When the Mn-Ru-Al compound MnRu3Al2 in P4/mmm is calculated with GGA-PBEsol (remark: not the ground state), the formation energy is -0.43 eV/atom.

When In5As3S3 in Pmm2 is calculated with r²SCAN+D3(BJ) (remark: doubtful: it includes the strain energy of another functional's geometry), the formation energy is -0.54 eV/atom.

When K2PdBr3Cl in Amm2 is calculated with r²SCAN, the formation energy is -1.49 eV/atom.

When the Mo-Pt compound Mo6Pt7 in R-3m is calculated with GGA-PBEsol, the formation energy is 0.01 eV/atom.